Simulation summary

* Tl4InS3 [I4/m]: r²SCAN+rVV10 density 8.00 g/cm³, formation energy with respect to competing phases 87 meV per atom, cohesive energy (E_coh) 3.09 eV per atom
* tetragonal Mn2NiGa [I-4m2]: r²SCAN+rVV10 formation energy -0.28 eV per atom
* double perovskite Sr2InOsO6: r²SCAN calculated minimum vertical gap between the valence and conduction bands 1.34 eV
* RbLaRu2O7 [P4/mmm]: r²SCAN site magnetic moment (max.) 1.20 μ_B, μ_0M 0.00 T, energy advantage of parallel spin alignment over the best alternative arrangement -53 meV per magnetic atom
* Y2Ru2O7 pyrochlore: HSE calculated minimum vertical gap between the valence and conduction bands 1.79 eV
* Li2TiO3 [C2/c]: G0W0@r²SCAN min. E_g^dir (G0W0, r2SCAN start) 4.57 eV, smallest vertical gap minus band gap by single-shot GW on r2SCAN orbitals 0.04 eV
* CdPtF6 [R-3]: HSE calculated VBM–CBM gap 4.45 eV
* L21 Ru2TiSi: GGA-PBE net spin moment 0.00 μB/atom
* La2FeAs4 [Fmm2], double counting: fixed, kelvin: 600: PBEsol+DMFT at 600 K with a fixed double counting magnetic-ion contribution to the states at the poorer edge of the DMFT gap (0 if there is no gap or a wide band sets it) 0.0 %
* TlO [P4mm]: rev-vdW-DF2 V/N 20.8 Å3/atom
* K2NiH7 [R-3m]: GGA-PBE density 1.77 g/cm³, formation energy with respect to competing phases 31 meV per atom, cohesive energy (E_coh) 2.39 eV per atom
* Ba2Lu3F13 [Cm]: GGA-PBE V/N 16.8 Å3/atom
* NiO(OH) [Cm]: r²SCAN+U density 4.64 g/cm³, formation energy with respect to competing phases 40 meV per atom; vs experiment: NiO(OH) (β): density 4.6 g/cm³
* Cs4SnTe2Se [Cm], temperature: 300: r²SCAN+rVV10 max. principal κ_L (300 K, BTE, r2SCAN) 0.29 W/(m K), mean κ_lat at room temperature with no phonon–isotope scattering (r2SCAN phonon BTE) 0.24 W/(m K), Γ_4ph/Γ_total of heat-carrying phonons at room temperature (r2SCAN, BTE) 15 %, phonon mean free path at 50% cumulative lattice thermal conductivity at room temperature (BTE, r2SCAN) 8.7 nm, r2SCAN-BTE κ_l ∥ a at room temperature 0.21 W/(m K), κ_lat,b (300 K, BTE, r2SCAN) 0.21 W/(m K)
* SrGa2 [P6/mmm]: GGA-PBE net spin moment 0.00 μB/atom
* Fe6CoGa [P4/mmm]: r²SCAN with spin-orbit coupling in second variation magnetic anisotropy energy density K calculated with the r²SCAN functional 0.26 MJ/m³, magnetic anisotropy energy (MAE) per magnetic atom calculated with the r²SCAN functional 0.022 meV, r2SCAN m_orb at the site with the largest local moment 0.047 μ_B
* RbLi(NO3)2 [P1]: HSE calculated minimum vertical gap between the valence and conduction bands 5.15 eV
* Ag3Ni2F7 [C2/m]: r²SCAN+U formation energy -1.68 eV per atom
* Cs2SrSn4 [Cmcm]: r²SCAN net spin moment 0.00 μB/atom
* KIn2 [Imma]: r²SCAN V/N 31.9 Å3/atom
* KZnAs [P-6m2]: GGA-PBE formation energy -0.47 eV per atom
* MoNiB [Pnma]: r²SCAN formation energy with respect to competing phases 15 meV per atom, electronic DOS g(E_F) 0.59 per eV per atom
* Cd2Pt2O7 [Fd-3m], compare: mixture: RPBE against the same mixture ΔE_RPBE vs. competing-phase mixture 27 meV per atom
* Tl2Cd3Te4 [I-42d]: r²SCAN+rVV10 density 7.14 g/cm³, cohesive energy (E_coh) 2.41 eV per atom
* Pb2HgO2Cl2 [C2/m]: HSE calculated VBM–CBM gap 3.19 eV
* Rb5Mn6Sb4As2 [I4/mmm]: GGA-PBE net spin moment 0.00 μB/atom
* YNi2Ge2 [I4/mmm]: r²SCAN shear elastic modulus 55 GPa, Young's modulus (Y) 145 GPa
* La3(CN2)4I [P21/m]: a learned potential, harmonic, on a structure that the potential relaxed and DFT didn't lowest Γ-point optical phonon frequency from a machine-learned potential (negative if imaginary) 21 cm-1, ω_max(Γ) (MLIP, no LO-TO splitting) 2052 cm-1, lowest cell-doubling zone-boundary phonon frequency (MLIP, imaginary modes shown as negative) 10 cm-1, largest imaginary phonon frequency from a machine-learning potential (given as negative, 0 if none) 0 cm-1, maximum phonon frequency (machine-learning potential) 2224 cm-1, average phonon frequency from a machine-learning interatomic potential 521 cm-1
* half-Heusler LiMgBi [F-43m]: GGA-PBE calculated VBM–CBM gap 0.41 eV; vs experiment: band gap 0.4 eV (antifluorite type)
* CdCrF6 [R-3]: r²SCAN+U density 4.34 g/cm³, formation energy with respect to competing phases -41 meV per atom
* Tl4TeO5 [P-1]: DD-r²SCANH with spin-orbit coupling energy by which the lowest direct gap exceeds the band gap with the DD-r2SCANH functional 0.12 eV
* La4NiSb4 [Immm]: r²SCAN formation energy -1.32 eV per atom